Computed values

formula & symmetry & method & result \\
\hline
NiPd$_3$Te$_2$ & Ibam & r2SCAN meta-GGA & real part of the relative permittivity at 633 nm -4.3; imaginary dielectric function ε$_2$(633 nm) 12 \\
La$_2$Ag$_7$Al$_3$ & P2/m & r2SCAN meta-GGA & principal component of the electric field gradient at the lanthanum site 5.57 ×10²¹ V/m²; La-site field-gradient asymmetry parameter 0.29; unsigned quadrupole coupling constant (QCC) of La 27.7 MHz; highest La NQR frequency 5.89 MHz \\